compound & symmetry & system & method & remark & result & lab value \\
\hline
La2O & P4/mmm & - & HSE06 & - & density of states within about 0.2 eV of the Fermi energy 0.757 states/eV per atom; average Fermi velocity 5.129 10⁵ m/s & - \\
La$_{3}$P$_{2}$Te & Immm, orthorhombic & - & WC & - & density of states within about 0.2 eV of the Fermi energy 0.324 states/eV per atom & - \\
Pb$_{4}$GeSn$_{3}$ & Amm2, orthorhombic & -2.4% biaxial (010) strain at constant perpendicular cell length & r2SCAN+SOC & - & density of states within about 0.2 eV of the Fermi energy 0.108 states/eV per atom; E(ε) − E(0) 11.61 meV/atom; average in-plane stress (tensile positive) -2.228 GPa & - \\
Mg4RhCu3 & P4/mmm & - & LDA & - & density of states within about 0.2 eV of the Fermi energy 0.415 states/eV per atom & - \\
CdI2-type PdTe$_{2}$ & - & under uniaxial strain of +2% in the [11$\bar{2}$0] direction & rSCAN & - & density of states within about 0.2 eV of the Fermi energy 0.465 states/eV per atom; average Fermi velocity 6.457 10⁵ m/s & - \\
CuPdP & P4/nmm, tetragonal & - & r²SCAN & - & density of states within about 0.2 eV of the Fermi energy 0.531 states/eV per atom; direction-averaged Drude plasma frequency 5.665 eV; in-plane Drude plasma frequency 5.905 eV; ω$_{p}$ ∥ c 5.152 eV; bulk resistivity × MFP, directional mean 9.158 10⁻¹⁶ Ω m²; ρλ perpendicular to the c-axis 8.436 10⁻¹⁶ Ω m² & - \\
Mg2Cu3S4Te & R3m & -1.5% uniaxial strain along [0001] & LDA & - & density of states within about 0.2 eV of the Fermi energy 0.624 states/eV per atom; E(ε) − E(0) 1.429 meV/atom; uniaxial stress σ (positive in tension) -1.352 GPa & - \\
Hf3VN & Pm-3m & on the lattice of Hf3TiN & HSE06 & - & density of states within about 0.2 eV of the Fermi energy 0.456 states/eV per atom; spin polarization near the Fermi level 0.97 %; largest atomic spin magnetic moment 2.404 Bohr magnetons & - \\
BaRhIrSi$_{2}$ & I$\bar{4}$m2, tetragonal & - & LDA & - & density of states within about 0.2 eV of the Fermi energy 0.274 states/eV per atom & - \\
ZrNbRe2 & P4/mmm & +1.12% shear strain between [100] and [001] & optB88-vdW & - & density of states within about 0.2 eV of the Fermi energy 0.619 states/eV per atom; average Fermi velocity 5.282 10⁵ m/s & - \\
CoCu$_{2}$In$_{2}$ & P3m1, trigonal & - & PBEsol & - & density of states within about 0.2 eV of the Fermi energy 0.740 states/eV per atom; spin polarization near the Fermi level -24.00 % & - \\
TiTaRuAl & Pmmm & - & rMS-RPBEl & - & density of states within about 0.2 eV of the Fermi energy 0.774 states/eV per atom; average Fermi velocity 3.925 10⁵ m/s & - \\
AgSn$_{2}$Te$_{3}$ & Immm, orthorhombic & under uniaxial strain of +3% in the [010] direction & AM05 & - & density of states within about 0.2 eV of the Fermi energy 0.406 states/eV per atom & - \\
TiPtAuLi & I-4m2 & on the lattice of TiPtAuCu & WC & doubtful: the average over energy may be far from the value at the Fermi level itself, and can even change the other way & density of states within about 0.2 eV of the Fermi energy 0.500 states/eV per atom & - \\
RuNiAgAl2 & I4mm & +0.75% biaxial strain in the (001) plane & LDA (VWN) & - & density of states within about 0.2 eV of the Fermi energy 0.397 states/eV per atom & - \\
Pb$_{5}$C$_{4}$Ge & I$\bar{4}$m2, tetragonal & - & r²SCAN & - & density of states within about 0.2 eV of the Fermi energy 0.133 states/eV per atom & - \\
ZrAuIn & P6$_{3}$/mmc, hexagonal & - & r²SCAN & - & density of states within about 0.2 eV of the Fermi energy 0.333 states/eV per atom; E − E(F$\bar{4}$3m) 117.8 meV/atom & - \\
BaSrNi$_{4}$ & Immm, orthorhombic & - & BEEF-vdW & doubtful: the average over energy may be far from the value at the Fermi level itself, and can even change the other way & density of states within about 0.2 eV of the Fermi energy 1.451 states/eV per atom & - \\
Ti4C2SSe & P-6m2 & - & r2SCAN+SOC & - & density of states within about 0.2 eV of the Fermi energy 0.277 states/eV per atom & - \\
B11 TiAg & P4/nmm, tetragonal & - & HSE06 & - & density of states within about 0.2 eV of the Fermi energy 0.303 states/eV per atom & - \\
Mo$_{4}$IrPt$_{3}$ & Amm2, orthorhombic & - & HSE06 & - & density of states within about 0.2 eV of the Fermi energy 0.419 states/eV per atom & - \\
NbPt$_{2}$Cu & P4/mmm, tetragonal & - & HSE06 & - & density of states within about 0.2 eV of the Fermi energy 0.803 states/eV per atom; average Fermi velocity 3.751 10⁵ m/s & - \\
HfTiN$_{2}$ & Pmma, orthorhombic & cell parameters taken from HfMoN$_{2}$ & mBEEF & - & density of states within about 0.2 eV of the Fermi energy 0.419 states/eV per atom & - \\
BaPdAs & P-6m2 & - & LDA & - & density of states within about 0.2 eV of the Fermi energy 0.635 states/eV per atom; average Fermi velocity 4.428 10⁵ m/s & - \\
Ta3V2W & Cmmm & on the lattice of Ta3Nb2W & HSE06 & - & density of states within about 0.2 eV of the Fermi energy 1.047 states/eV per atom & - \\
AgAl$_{4}$Si & R$\bar{3}$m, rhombohedral & - & HSE03 & doubtful: the k-mesh, or the interpolation on it, may be too coarse & density of states within about 0.2 eV of the Fermi energy 0.290 states/eV per atom & - \\
L12 CrNi$_{3}$ & - & uniaxial [001] strain of +2%, laterally clamped & AM05 & - & density of states within about 0.2 eV of the Fermi energy 1.169 states/eV per atom; average Fermi velocity 2.020 10⁵ m/s; spin polarization near the Fermi level 81.15 %; largest atomic spin magnetic moment 2.099 Bohr magnetons; E(ε) − E(0) 4.148 meV/atom; uniaxial stress σ (positive in tension) 6.200 GPa & - \\
Y3PtNi2 & P4/mmm & - & LDA & - & density of states within about 0.2 eV of the Fermi energy 0.653 states/eV per atom & - \\
full-Heusler HfNi2Sn & Fm-3m & - & HSE06 & - & density of states within about 0.2 eV of the Fermi energy 0.335 states/eV per atom; average Fermi velocity 5.466 10⁵ m/s & - \\
Au & - & under uniaxial strain of +1.5% in the [001] direction & r²SCAN & - & density of states within about 0.2 eV of the Fermi energy 0.270 states/eV per atom; average Fermi velocity 14.27 10⁵ m/s; direction-averaged Drude plasma frequency 9.133 eV; in-plane Drude plasma frequency 9.130 eV; ω$_{p}$ ∥ c 9.138 eV; bulk resistivity × MFP, directional mean 8.520 10⁻¹⁶ Ω m² & unstrained Au (Fm-3m): plasma energy 8.7 eV, plasma energy 9.03 eV, plasma energy 8.89 eV (Drude fit to optical data) \\
Na$_{2}$HgBi & Cmcm, orthorhombic & - & HISS & doubtful & density of states within about 0.2 eV of the Fermi energy 0.240 states/eV per atom & - \\
CoNiGe$_{4}$ & R$\bar{3}$m, rhombohedral & 7.5 GPa & r2SCAN-L & - & density of states within about 0.2 eV of the Fermi energy 0.275 states/eV per atom & - \\